Computed values

[TASK] H interstitial near the interface of SiO2 and Si0.75Ge0.25(001) strained to Si, 0.9 Å into the Si0.75Ge0.25 from interface 2, 2 Si neighbours at charge +1, 1 Si at charge -1 (remark: one site in one model; shallow levels aren't counted): stable charge state at the VBM of Si0.75Ge0.25 = 1 e, q (EF at Si0.75Ge0.25 CBM) = -1 e